DFT results

Ge3Si5C5Sn3 (space group Pm, #6)
functional: rev-vdW-DF2
formation energy: 0.48 eV/atom